formula	space group	system	method	remark	result
wurtzite ZnO	-	Sb-for-Zn substitution, net charge +2, 1 unpaired e⁻, 1E20 defects/cc, free-carrier scattering omitted	PBEsol (partly with r2SCAN force constants) + T-matrix and Boltzmann transport	the same calculation in r2SCAN missed its lab check on dopants that give free carriers; the defect's scattering is probably a little low; leaves out scattering by the defect's spin or reorientation; the longest shear waves are probably too slow	mean defect scattering rate of 0.5 THz phonons 0.78 ns⁻¹; mean defect scattering rate of 1 THz phonons 16 ns⁻¹
zinc-blende GaAs	F-43m	Sn-for-As substitution, defect conc. 1E20/cm3, q = +1, 2 unpaired e⁻, excl. free-carrier scattering	PBEsol (partly with r2SCAN force constants) + T-matrix and Boltzmann transport	the same calculation in r2SCAN missed its lab check on dopants that give free carriers; the defect's scattering is probably a little low; leaves out scattering by the defect's spin or reorientation; rough, as its electronic state depends on the k-points	mean defect scattering rate of 0.5 THz phonons 0.077 ns⁻¹; mean defect scattering rate of 1 THz phonons 1.8 ns⁻¹; mean defect scattering rate of 1.5 THz phonons 40 ns⁻¹; mean defect scattering rate of 2 THz phonons 81 ns⁻¹; mean defect scattering rate of 3 THz phonons 71 ns⁻¹; mean defect scattering rate of 4 THz phonons 16 ns⁻¹
zinc-blende ZnSe	F-43m	C-for-Zn substitution, charge state 0, 1×10²⁰ defects per cm³	PBEsol (partly with r2SCAN force constants) + T-matrix and Boltzmann transport	the same calculation in r2SCAN missed its lab check; from a small supercell, whose images affect the defect strongly	mean defect scattering rate of 0.5 THz phonons 0.43 ns⁻¹; mean defect scattering rate of 1 THz phonons 14 ns⁻¹; mean defect scattering rate of 1.5 THz phonons 75 ns⁻¹; mean defect scattering rate of 2 THz phonons 38 ns⁻¹; mean defect scattering rate of 3 THz phonons 41 ns⁻¹
zinc-blende Ge0.5Si0.5	F-43m	Fe-for-Si substitution, ordered model, q = -2, spin moment 4 μB, without phonon-carrier scattering, n_def = 1×10²⁰ cm⁻³	PBEsol (partly with r2SCAN force constants) + T-matrix and Boltzmann transport	the same calculation in r2SCAN missed its lab check on dopants that give free carriers; leaves out scattering by the defect's spin or reorientation; the real, disordered material conducts heat much less well; sensitive to a small gap between the defect's levels	mean defect scattering rate of 0.5 THz phonons 0.051 ns⁻¹; mean defect scattering rate of 1 THz phonons 1.1 ns⁻¹; mean defect scattering rate of 1.5 THz phonons 25 ns⁻¹; mean defect scattering rate of 2 THz phonons 150 ns⁻¹; mean defect scattering rate of 3 THz phonons 86 ns⁻¹; mean defect scattering rate of 4 THz phonons 80 ns⁻¹
3C-SiC	F-43m	Br on C's site, charge +1, no free-carrier scattering, 1e20 defects/cm³	r2SCAN + T-matrix and Boltzmann transport	this method missed its lab check on dopants that give free carriers; the defect's scattering is probably a little low	mean defect scattering rate of 2 THz phonons 0.77 ns⁻¹; mean defect scattering rate of 3 THz phonons 9.4 ns⁻¹; mean defect scattering rate of 4 THz phonons 350 ns⁻¹; mean defect scattering rate of 6 THz phonons 89 ns⁻¹; mean defect scattering rate of 8 THz phonons 130 ns⁻¹; mean defect scattering rate of 12 THz phonons 100 ns⁻¹
beta-Ga2O3	-	K-for-Ga substitution, q = -2 defects on Ga(oct) sites at 1E20/cm³, excl. free-carrier scattering	HSE06 (partly with r2SCAN force constants) + T-matrix and Boltzmann transport	the same calculation in r2SCAN missed its lab check on dopants that give free carriers; the defect's scattering is probably a little low; the longest shear waves are probably too slow	mean defect scattering rate of 1 THz phonons 0.60 ns⁻¹
rock-salt MgO	-	Zn interstitial, charge state 0, 1×10²⁰ defects per cm³	PBEsol (partly with r2SCAN force constants) + T-matrix and Boltzmann transport	the same calculation in r2SCAN missed its lab check	mean defect scattering rate of 2 THz phonons 9.8 ns⁻¹; mean defect scattering rate of 3 THz phonons 380 ns⁻¹; mean defect scattering rate of 4 THz phonons 140 ns⁻¹; mean defect scattering rate of 6 THz phonons 300 ns⁻¹; mean defect scattering rate of 8 THz phonons 270 ns⁻¹; mean defect scattering rate of 12 THz phonons 320 ns⁻¹
wurtzite InN	P63mc	vacancy on N's site, charge +1, no free-carrier scattering, 1e20 defects/cm³	HSE06 (partly with r2SCAN force constants) + T-matrix and Boltzmann transport	the same calculation in r2SCAN missed its lab check on dopants that give free carriers; the defect's scattering is probably a little low; a lower structure may have been missed; this charge state may not be the stable one	mean defect scattering rate of 0.5 THz phonons 0.041 ns⁻¹; mean defect scattering rate of 1 THz phonons 1.2 ns⁻¹; mean defect scattering rate of 1.5 THz phonons 100 ns⁻¹; mean defect scattering rate of 2 THz phonons 93 ns⁻¹; mean defect scattering rate of 3 THz phonons 52 ns⁻¹; mean defect scattering rate of 4 THz phonons 61 ns⁻¹
diamond cubic Si	Fd-3m	I on Si's site, charge +2, 1 unpaired electron, no free-carrier scattering, 1e20 defects/cm³	r2SCAN + T-matrix and Boltzmann transport	this method missed its lab check on dopants that give free carriers; leaves out scattering by the defect's spin or reorientation	mean defect scattering rate of 1 THz phonons 1.0 ns⁻¹; mean defect scattering rate of 1.5 THz phonons 9.6 ns⁻¹; mean defect scattering rate of 2 THz phonons 260 ns⁻¹; mean defect scattering rate of 3 THz phonons 160 ns⁻¹; mean defect scattering rate of 4 THz phonons 170 ns⁻¹; mean defect scattering rate of 6 THz phonons 120 ns⁻¹
wurtzite AlN	P6_3mc	Ti interstitial, defect conc. 1E20/cm3, q = +2, 2 unpaired e⁻, excl. free-carrier scattering	PBEsol (partly with r2SCAN force constants) + T-matrix and Boltzmann transport	the same calculation in r2SCAN missed its lab check on dopants that give free carriers; the defect's scattering is probably a little low; leaves out scattering by the defect's spin or reorientation	mean defect scattering rate of 2 THz phonons 1.1 ns⁻¹; mean defect scattering rate of 3 THz phonons 11 ns⁻¹; mean defect scattering rate of 4 THz phonons 130 ns⁻¹; mean defect scattering rate of 6 THz phonons 110 ns⁻¹; mean defect scattering rate of 8 THz phonons 180 ns⁻¹; mean defect scattering rate of 12 THz phonons 210 ns⁻¹
bixbyite In2O3	-	Cd-for-In substitution, In(C2) site, q = -1, without phonon-carrier scattering, n_def = 1e20 cm⁻³	r2SCAN + T-matrix and Boltzmann transport	this method missed its lab check on dopants that give free carriers; the defect's scattering is probably a little low	mean defect scattering rate of 0.5 THz phonons 0.0043 ns⁻¹; mean defect scattering rate of 1 THz phonons 0.073 ns⁻¹; mean defect scattering rate of 1.5 THz phonons 0.45 ns⁻¹; mean defect scattering rate of 2 THz phonons 2.3 ns⁻¹; mean defect scattering rate of 3 THz phonons 20 ns⁻¹; mean defect scattering rate of 4 THz phonons 22 ns⁻¹
cubic BAs	-	P interstitial, +1 charge state, 1 × 10²⁰ defects per cm³, excluding phonon scattering by free carriers	PBEsol (partly with r2SCAN force constants) + T-matrix and Boltzmann transport	the same calculation in r2SCAN missed its lab check on dopants that give free carriers; from a small supercell, whose images affect the defect strongly	mean defect scattering rate of 1.5 THz phonons 69 ns⁻¹; mean defect scattering rate of 2 THz phonons 270 ns⁻¹; mean defect scattering rate of 3 THz phonons 42 ns⁻¹; mean defect scattering rate of 4 THz phonons 120 ns⁻¹; mean defect scattering rate of 6 THz phonons 80 ns⁻¹; mean defect scattering rate of 8 THz phonons 72 ns⁻¹
ZnInGaO4	R3m	Si interstitial, ordered host, 1×10²⁰ defects per cm³ in charge state +4, excluding free-carrier scattering	r2SCAN + T-matrix and Boltzmann transport	this method missed its lab check on dopants that give free carriers; the defect's scattering is probably a little low; the real, disordered material conducts heat much less well; rough, as an atom is too loosely held to be harmonic; its structure depends on the supercell's size	mean defect scattering rate of 0.5 THz phonons 3.5 ns⁻¹; mean defect scattering rate of 1 THz phonons 78 ns⁻¹; mean defect scattering rate of 1.5 THz phonons 130 ns⁻¹; mean defect scattering rate of 2 THz phonons 260 ns⁻¹; mean defect scattering rate of 3 THz phonons 130 ns⁻¹; mean defect scattering rate of 4 THz phonons 180 ns⁻¹
monoclinic HfO2	P2_1/c	Se-for-O substitution, threefold-coordinated O site, neutral charge state, Se relaxed off-site, defect concentration 1 × 10²⁰ cm⁻³	PBEsol (partly with r2SCAN force constants) + T-matrix and Boltzmann transport	the same calculation in r2SCAN missed its lab check; the host's anharmonic force constants fit less well than usual	mean defect scattering rate of 1.5 THz phonons 4.1 ns⁻¹; mean defect scattering rate of 2 THz phonons 18 ns⁻¹; mean defect scattering rate of 3 THz phonons 71 ns⁻¹; mean defect scattering rate of 4 THz phonons 74 ns⁻¹; mean defect scattering rate of 6 THz phonons 120 ns⁻¹; mean defect scattering rate of 8 THz phonons 130 ns⁻¹
Ge-I	-	B interstitial, -1 charge state, 1 × 10²⁰ defects per cm³, excluding phonon scattering by free carriers	r2SCAN + T-matrix and Boltzmann transport	this method missed its lab check on dopants that give free carriers; rough, as its electronic state depends on the k-points	mean defect scattering rate of 0.5 THz phonons 0.17 ns⁻¹; mean defect scattering rate of 1 THz phonons 4.4 ns⁻¹; mean defect scattering rate of 1.5 THz phonons 77 ns⁻¹; mean defect scattering rate of 2 THz phonons 110 ns⁻¹; mean defect scattering rate of 3 THz phonons 83 ns⁻¹; mean defect scattering rate of 4 THz phonons 75 ns⁻¹